Q: What does PBE0-D3(BJ)//ωB97X-D3(BJ) give for the reactant complex of the gas-phase oxidative addition Ir(EtCp) + HI → IrH(EtCp)I (triplet) (remark: not checked against measurements; strong spin-orbit coupling is left out)?
A: The H(298 K) − ΣH(free reactants, 298 K) is -127.6 kJ/mol.

Task: estimate the r²SCAN+rVV10 result for the reaction HfCp(NMe2)3 → C11H22HfN3* + H* (by C-H scission; HfCp(NMe2)3 = (cyclopentadienyl)tris(dimethylamido)hafnium) at a full inhibitor layer of butanal (bound by butanal → C4H7O* + ½ H2; 4.0 per nm²) on pristine W(110) (1.48 nm² cell).
Answer: length of the reacting C–H bond in the transition-state structure 1.63 angstrom, length of the reacting H–W bond in the transition-state structure 2.00 angstrom and length of the reacting C–W bond in the transition-state structure 3.16 angstrom

Q: What does r²SCAN on r²SCAN+rVV10 geometries give for one He atom in hydrogenated amorphous silicon carbide (a-SiC:H, 42 at.% H, Si40C44H60 cell) (at one cell's bottleneck, in a ring of 14 Si and 14 C atoms, centred 1.23 Å from the nearest atom of the undisturbed glass, closest contact He to H 1.78 Å) (remark: not checked against measurements; the glass is a bond-switching model)?
A: The permeation activation energy EP (maximum along the most favorable pathway through the glass, measured from the free gas) is 0.64 eV and the diffusion activation energy ED (maximum along the most favourable pathway through the glass, measured from the most stable site) is 0.61 eV.

Task: estimate the PBEsol + Boltzmann transport result for 4H hexagonal Ag.
Answer: phonon-limited electrical resistivity along a at 673 K 4.26 micro-ohm cm, electrical resistivity due to phonon scattering at 673 K, current along c 4.04 micro-ohm cm and ρph,avg at 673 K (average over directions) 4.18 micro-ohm cm

Q: What does RPBE give for vanadium (V, which isn't a vacancy) on Co's site in fluorite-type CoSi2 (Fm-3m) (remark: not checked against measurements)?
A: The lowest eigenvalue of the elastic dipole tensor (positive for lattice expansion) is 0.0 eV, the intermediate eigenvalue of the elastic dipole tensor (positive for lattice expansion) is 12.1 eV and the elastic dipole tensor, max. principal value (> 0 for expansion) is 12.1 eV.

Task: estimate the r²SCAN result for Al2Ru (I4/mmm) (r2SCAN structure) (remark: its Fermi surface is small, so slight doping could change this greatly; it has a gap, or nearly one, in some functional, so may be no metal).
Answer: ballistic conductance per unit area across the (001) plane 0.0214 ×10¹⁵ S/m², ballistic conductance per unit area across the (100) plane 0.0175 ×10¹⁵ S/m², ballistic conductance per unit area across the (110) plane 0.0172 ×10¹⁵ S/m², ballistic conductance per unit area across the (101) plane 0.0180 ×10¹⁵ S/m² and ballistic conductance per unit area across the (111) plane 0.0176 ×10¹⁵ S/m²

Task: estimate the DD-PBE0 result for a substitutional fluorine impurity (F_O) in amorphous InGaZnO4 (at an O site originally bonded to Ga at 1.84 Å, Zn at 1.96 Å, In at 2.19 Å, Fermi level at the conduction band minimum, against ½F2 and ½O2) (remark: a learned potential made the glass; not checked against measurements; one site in one model).
Answer: E^f (q = +1) -0.59 eV and E^f (q = -1) 1.21 eV

Task: estimate the GGA-PBEsol result for antipolar Pbca-Hf0.5Zr0.5O2 with 6.25% of the host cations replaced by manganese and 3.12% of the oxygen sites left vacant to compensate (stress-free, one quasi-random Hf15Zr15Mn2O62 cell) (remark: not checked against measurements).
Answer: computed E_gap (counting any defect levels) 1.5 eV

Q: What does r²SCAN on r²SCAN+rVV10 geometries give for a C atom (in C8H8O2Ru; bonded to O and Ru; one of 2 alike) of the adsorbed product of the step Ru(chd)(CO)3 → Ru(chd)(CO)2* + CO (chd = 1,3-cyclohexadiene) on hydroxylated monoclinic HfO2 (-111) facet with 2.3 terminal OH and 2.3 μ-OH groups per nm² (coverage 0.76 per nm²) (remark: the product may have lower forms)?
A: The Bader atomic charge q(C) in the electronic ground state is 0.95 e, the QTAIM charge of C in the presence of the core hole, including the hole's charge is 0.38 e, the number of electrons gained by the adsorbate on core-hole formation from Bader analysis, which overestimates the charge transfer is 0.15 and the max–min spread in initial-state C 1s chemical shifts among like atoms is 0.22 eV.

Q: What does GGA-PBEsol give for wurtzite GaN with La on 16.7% of the cation sites (stress-free, one quasi-random Ga40La8N48 cell, uniform polarization reversal through the layered hexagonal structure) (remark: the same calculation in r2SCAN+rVV10 missed its lab check; real films switch at far lower fields)?
A: The forward intrinsic coercive field (maximum-slope estimate from the switching path) is 31.2 MV/cm and the intrinsic Ec from the steepest slope of the path (backward) is 30.1 MV/cm.

Q: What does r²SCAN ΔSCF on r²SCAN+rVV10 geometries give for a C atom (bonded to 3 H and C) of intact adsorbed EtOH on bare Cu(100) surface (coverage 0.99 per nm²) (remark: not checked against measurements)?
A: The initial-state part of the C 1s shift (relative to C bonded to 3 H and C in gaseous EtOH, after adding the adsorbate-free surface's work function) is 1.09 eV.

Q: What does RPBE//PBE0-D3(BJ) give for the gas-phase reaction Co(acac)2 → Co(acac) + acac (acac: acetylacetonate) (remark: not checked against measurements)?
A: The ΔH_298K of reaction is 352.8 kJ/mol.

Q: What does HISS give for amorphous indium gallium zinc oxide (In:Ga:Zn = 4:2:3 in atomic ratio) with interstitial hydrogen (remark: a learned potential made the glass; not checked against measurements; some of its traps are shallow in r2SCAN, and may ionise in a larger cell)?
A: The sample-to-sample standard deviation of the +1/-1 charge-state transition level, between the ground-state sites of each charge is 0.26 eV.

Q: What does LAK give for an extra H atom at an interstitial site in an m-HfO2(010) stack between TiN(001) electrodes, O-enriched by 3.7 per nm² (10.9 Å from the electrode's outer plane at interface 1, in the monoclinic HfO2, 9.4×10¹³ per cm²) (remark: one site in one model)?
A: The q at EF of the electrode is 1 e, the Bader electron transfer from the defect to the electrode is 0.59 and the Bader charge on H is 0.59 e.

Q: What does r²SCAN+rVV10 give for a stack of α-In2Se3-type In2S3 (fourfold side down), α-In2Se3-type In2S3 (fourfold side down) and α-In2Se3-type In2S3 (fourfold side up) (bottom to top) in AbBcA BaAcB AcBbA stacking (sites lettered from the bottom, anions in capitals) (remark: not checked against measurements; rough, as the gap is nearly or fully closed)?
A: The vdW gap d_vdW between layers 1 and 2 from the bottom (atomic plane to atomic plane) is 3.009 angstrom and the vdW gap d_vdW between layers 2 and 3 from the bottom (atomic plane to atomic plane) is 2.954 angstrom.

Q: What does ωB97M-V//r²SCAN+rVV10 give for SF6 on the silanol-free α-quartz SiO2(0001) surface terminated by Si–O–Si bridges (coverage 0.70 per nm², intact) (remark: not checked against measurements)?
A: The binding energy to the surface (negative if bound) is -0.24 eV.

Task: estimate the PBE0-D3(BJ)//ωB97X-D3(BJ) result for the gas-phase dissociative electron attachment e⁻ + Zn(OEt) → Zn + OEt⁻ (remark: not checked against measurements).
Answer: Eth (thermochemical, 0 K) -0.38 eV

Q: What does ωB97M-V//PBE0-D3(BJ) give for the gas-phase reaction AlH2Cl → AlH2 + Cl (remark: not checked against measurements)?
A: The ΔH_298K of reaction is 510.0 kJ/mol.

Q: What does HSE give for the nitrogen-decorated oxygen vacancy close to the a-Al2O3/bixbyite-In2O3(001) interface (7.3 Å into the bixbyite In2O3 from interface 1) (remark: one site in one model; includes a wider rearrangement of the stack; not checked against measurements)?
A: The binding energy relative to an isolated N atom (positive when bound) with the Fermi level at the valence band maximum of bixbyite In2O3 is 2.68 eV.

Q: What does HISS give for host-network oxygen near the interface of a-InGaZnO4 covered by a-SiO2 (model 2) (3.2 Å into the amorphous InGaZnO4 from interface 1, total charge +1, reaction: O-H → H on another O, sought towards the channel's middle) (remark: one path at one site in one model; not checked against measurements)?
A: The energy barrier from the initial state to the transition state is 0.46 eV, the reverse energy barrier is 1.18 eV and the EFS − EIS is -0.71 eV.

Task: estimate the r²SCAN result for S in fcc Rh (at the Σ3 (111)[1-10] coherent twin STGB) (substituting for Rh, 3.2 solute atoms per nm²).
Answer: minimum S–Rh separation 2.31 angstrom, net atomic charge of the S solute from Bader analysis -0.34 e and normal expansion relative to the clean grain boundary 0.06 angstrom

Q: What does r²SCAN+rVV10 give for the reaction Al(hfac)* + 2 F* → Al vacancy + AlF2(hfac)(g) at a top Al atom (originally bonded to 3 O and 3 F) on fluorinated α-Al2O3(0001), θ(F) = 15.3 nm⁻² (1.37 nm² cell) (remark: not checked against measurements; a state may be metastable)?
A: The desorption energy of the volatile etch product is 2.23 eV.

Task: estimate the r²SCAN+rVV10 result for the reaction Mo(NtBu)2(NMe2)2 → Mo(NtBu)(NMe2)2* + NtBu* (Mo(NtBu)2(NMe2)2 = bis(tert-butylimido)bis(dimethylamido)molybdenum) at a full inhibitor layer of bis(dimethylamino)dimethylsilane (bound by SiMe2(NMe2)2 → SiC6H17N2* + ½ H2; 2.0 per nm²), less one molecule per cell, on pristine Mo(110) (1.54 nm² cell) (remark: not checked against measurements; an unconfirmed saddle; the inhibitors move aside, over an unknown barrier).
Answer: ETS relative to the separated reactants -1.38 eV, activation energy from the adsorbed state 0.13 eV and ΔETS = ETS(with inhibitor) − ETS(without inhibitor), best site on each surface 3.45 eV

Q: What does collision theory for hard spheres 5 Å across give for the gas-phase insertion reaction of SiCl2 with GaF3 giving Ga(SiCl2F)F2 (remark: not checked against measurements; no saddle was found, and the real rate may be far lower; may be far slower at low pressure)?
A: The log10 of an upper bound on the high-pressure-limit rate coefficient in cm³ molecule⁻¹ s⁻¹ at 100 °C is -9.5, the log10 of an upper bound on the high-pressure-limit rate coefficient in cm³ molecule⁻¹ s⁻¹ at 200 °C is -9.5, the log10 of an upper bound on the high-pressure-limit rate coefficient in cm³ molecule⁻¹ s⁻¹ at 300 °C is -9.4 and the log10 of an upper bound on the high-pressure-limit rate coefficient in cm³ molecule⁻¹ s⁻¹ at 400 °C is -9.4.